Calculated properties

Within PET-OMat-S (machine-learned potential), ZrRu2N (space group P4/nmm, No. 129) (remark: doubtful: the cell is unstable against strain in DFT) is found to have a single-crystal elastic constant C11 of 285.3 GPa, a single-crystal elastic constant C12 of 301.1 GPa, a single-crystal elastic constant C13 of 134.9 GPa, a single-crystal elastic constant C33 of 412.1 GPa and a single-crystal elastic constant C44 of 90.75 GPa.
NaLi2AcP2 (space group P-3m1, No. 164) (uniaxial [0001] strain of +1.6%) was studied in DFT (r2SCAN) (remark: doubtful: the cell may not be fully relaxed), where its elastic strain energy equals 1.076 meV per atom and its stress along the uniaxial loading direction (positive for tension) equals 1.455 GPa.
Within DFT (r2SCAN), Nb5Mo4 (space group P-3m1, No. 164) is found to have an a-axis lattice constant of 4.556 Å, a lattice constant c of 8.414 Å, a volumetric mass density of 9.314 g/cc and a mean distance to the closest neighbouring atom of 2.748 Å.
Within PBEsol+DMFT, Hf2Nb2WC5 (space group R-3m, No. 166) is found to have a maximum dynamically screened moment of a d shell in the paramagnetic state of 0.000 μ_B, a maximum equal-time d-shell moment of 1.652 μ_B and a ratio of the quasiparticle effective mass to the band mass of 1.024.
Cr3Se4 (space group P-1, No. 2) (biaxial ε∥ = +1.5%, (001) plane) was studied in PET-OMat-S (machine-learned potential) (remark: doubtful), where its elastic strain energy equals 2.915 meV per atom and its direction-averaged in-plane stress σip (positive for tension) equals 1.532 GPa.
NaPdSb (space group P6_3/mmc, No. 194) was studied in hybrid DFT (HSE06), where its calculated band gap Eg equals 0.00 eV.
Within DFT-PBEsol, CuCo5 (space group C2/m) is found to have an average nearest-neighbor distance at the 12-coordinate Cu site of 2.479 Å.
Zn3SnHg2S6 (space group P1, No. 1) was studied in DFT-PBEsol, where its bulk modulus B equals 61 GPa.
Cd3Zn2Se2Te3 (space group R3m, No. 160) (strained +4.5% in shear between [1-100] and [0001]) was studied in MACE-MPA-0+D3(BJ) (machine-learned potential), where its elastic strain energy equals 2.177 meV per atom and its τ_shear equals 0.510 GPa.
LiRhS2 (space group R-3m) was studied in DFT (LDA), where its CBM effective mass equals 0.72 mₑ.
Within PBEsol+SOC, Pd3Se4 (space group Fd-3m, No. 227) (with the lattice vectors of Mn3Se4) is found to have a calculated band gap Eg of 0.00 eV.
Within DFT-PBEsol, MgSn3N4 (space group I4/mmm, No. 139) is found to have a N(E) within ~0.2 eV of EF of 0.203 states/eV per atom.
Experiment gives unstrained BN (hexagonal, P63/mmc) a band gap of 6.4 eV (approximate). h-BN (space group P63/mmc) (-1.5% biaxial strain in the (0001) plane) was studied in HSE06@PBE, where its calculated band gap Eg equals 4.94 eV.
TiCr2S6 (space group C2/m) (+0.75% uniaxial strain along [010]) was studied in rVV10, where its calculated band gap Eg equals 0.00 eV.
Within hybrid DFT (HSE06), Ti3SnN (space group Cmcm, No. 63) (remark: without LO-TO splitting) is found to have a top zone-centre optical mode of 621 cm-1.
Within DFT-PBEsol, Ta2W2Ru (space group I4/mmm, No. 139) is found to have a frequency of the lowest Γ-point optical mode (negative values denote imaginary frequencies) of 103.1 cm-1.